First-principles data

crystal	space group	system	functional	remark	result
Pb2SnCl6	R-3m	-	r2SCAN+rVV10	-	hole effective mass (harmonic mean over directions) 1.826 mₑ
SrAg$_{2}$S$_{2}$	I4$_{1}$/amd, No. 141	-	WC	-	hole effective mass (harmonic mean over directions) 0.468 mₑ
In$_{3}$AlSbPAs$_{2}$	Cm, No. 8	-	DFT (r2SCAN)	doubtful: the gap is so narrow that the bands may be inverted	hole effective mass (harmonic mean over directions) 0.085 mₑ
CuAl$_{2}$AsSe$_{2}$	I$\bar{4}$m2, No. 119	-	DFT-LDA	-	hole effective mass (harmonic mean over directions) 0.335 mₑ; VRH shear modulus G 31.60 GPa; E$_{Hill}$ 83.55 GPa; elastic modulus C$_{11}$ 132.3 GPa; elastic modulus C$_{12}$ 40.40 GPa
Sr$_{2}$ScAgO$_{4}$	P4/mmm, No. 123	-	DFT (r2SCAN)	-	hole effective mass (harmonic mean over directions) 0.894 mₑ
YLuNb$_{2}$O$_{8}$	I$\bar{4}$, No. 82	-	TASK	doubtful	hole effective mass (harmonic mean over directions) 2.248 mₑ
Li$_{7}$AgO$_{4}$	P$\bar{4}$3m, No. 215	-	DFT (r2SCAN)	-	hole effective mass (harmonic mean over directions) 1.846 mₑ
BaSrSbF	P4/nmm, No. 129	-	r2SCAN+D4	-	hole effective mass (harmonic mean over directions) 0.809 mₑ
BeZn$_{3}$S$_{4}$	P$\bar{4}$3m, No. 215	-	WC	-	hole effective mass (harmonic mean over directions) 0.438 mₑ
In$_{2}$GeS	I$\bar{4}$2d, No. 122	-	hybrid DFT (HSE06)	doubtful	hole effective mass (harmonic mean over directions) 0.151 mₑ
AgAlSTe	Cc, No. 9	-	optB86b-vdW	-	hole effective mass (harmonic mean over directions) 0.345 mₑ
GdInO3	R-3c	-	hybrid DFT (HSE06)	doubtful	hole effective mass (harmonic mean over directions) 1.188 mₑ
Al$_{2}$SSe$_{2}$	I4$_{1}$md, No. 109	-	TASK	-	hole effective mass (harmonic mean over directions) 0.603 mₑ
Si$_{2}$STe$_{3}$	Cm, No. 8	-	SCAN+rVV10	-	hole effective mass (harmonic mean over directions) 1.248 mₑ
Li$_{2}$InScSe$_{3}$S	P1, No. 1	-	DFT (r2SCAN)	-	hole effective mass (harmonic mean over directions) 1.153 mₑ
InGaAl4N6	P3m1	-	HLE17	-	hole effective mass (harmonic mean over directions) 0.869 mₑ
Cs$_{2}$MgI$_{4}$	I4/mmm, No. 139	-	DFT (r2SCAN)	doubtful: two programs disagree under PBEsol	hole effective mass (harmonic mean over directions) 0.936 mₑ
SrAgAsO4	Cmcm	-	N12	-	hole effective mass (harmonic mean over directions) 1.561 mₑ
Be$_{2}$Cd$_{2}$STe$_{3}$	Pmm2, No. 25	-	BLYP+D4	-	hole effective mass (harmonic mean over directions) 0.280 mₑ; VRH shear modulus G 18.85 GPa; E$_{Hill}$ 50.58 GPa; Poisson's ratio ν$_{H}$ in the Hill approximation 0.341; aggregate compressional wave velocity V$_{P}$ 3.837 km s⁻¹
Ga$_{6}$AlN$_{7}$	R3m, No. 160	-	r2SCAN+D4	-	hole effective mass (harmonic mean over directions) 0.496 mₑ
Rb$_{2}$TaSBr$_{5}$	I4mm, No. 107	-	DFT (r2SCAN)	doubtful	hole effective mass (harmonic mean over directions) 1.311 mₑ
In$_{2}$Ga$_{4}$NP$_{4}$As	P1, No. 1	-	DFT (PBEsol)	doubtful: the gap is so narrow that the bands may be inverted	hole effective mass (harmonic mean over directions) 0.130 mₑ
Ag$_{2}$ScAlO$_{4}$	P$\bar{3}$m1, No. 164	SL with (m, n) = (1, 1)	DFT (r2SCAN)	doubtful	hole effective mass (harmonic mean over directions) 0.802 mₑ
Sc$_{2}$InGaO$_{6}$	P$\bar{3}$m1, No. 164	-	DFT-LDA	-	hole effective mass (harmonic mean over directions) 0.697 mₑ